First-principles data

triclinic Mo3Sr8BaO18 (P1) by HSE06 hybrid DFT => computed minimum direct band gap 3.67 eV
monoclinic Nb4TiSi2Sb (C2/m) by r2SCAN meta-GGA => density 7.30 g/cc, E_coh per atom 5.95 eV/atom, density of states at the Fermi level 0.503 per eV per atom
orthorhombic GaRu3Sc2 (Cmmm) by r2SCAN meta-GGA => heat of formation -0.52 eV/atom
W2GaGeSi2 (Aem2), (010) surface by r2SCAN meta-GGA => surface energy σ 2.13 J/m2
cubic SnFeV (F-43m), (110) surface by r2SCAN meta-GGA => surface energy σ 1.62 J/m2
rhombohedral IrSc6O12 (R-3), (0001) surface by r2SCAN meta-GGA => ionisation energy 6.33 eV
tetragonal TlV15S2 (I4/mmm) by r2SCAN meta-GGA => atomic volume 14.7 Å³/atom
Fe(SCN)2 (C2/m), neutral S vacancy by r²SCAN+rVV10 => change in total supercell magnetisation on introducing a vacancy 0.00 Bohr magnetons
orthorhombic Sr3ONF (Imm2) by r2SCAN meta-GGA => heat of formation -2.36 eV/atom
Hf3Zr4TaC4N4 (P63/mmc), (0001) surface by r2SCAN meta-GGA => surface energy σ 2.91 J/m2
Fe3GaC (R-3m) by r2SCAN meta-GGA => G-modulus 79 GPa, E-modulus 203 GPa
NaLa3SiS3 (I4132) by HSE06 hybrid DFT => computed minimum direct band gap 0.40 eV, computed SOC-corrected band gap 0.19 eV